Computed values

4H-carborundum, N–O complex (N_C–O_i), 4H polytype, charge -1, Cs symmetry, local vibrational mode: the highest of 2 found about its light atoms; PBEsol at r²SCAN's lattice (remark: further local modes may be missing); harmonic wavenumber ν̃: 1004 cm⁻¹
clean Si(001)-(2×1) surface, band of the scissor of SbH2 bonded to Si (one mode per cell) at the reacting site after the step SbH3(g) → SbH2* + H* (at the two atoms of one dimer (bare Si and bare Si)), in-plane cell area of 2.4 nm²; r²SCAN+rVV10 (remark: the product may have lower forms); band position (harmonic approximation): 811 cm⁻¹; harmonic frequency of the deuterated isotopologue (D replacing H): 576 cm⁻¹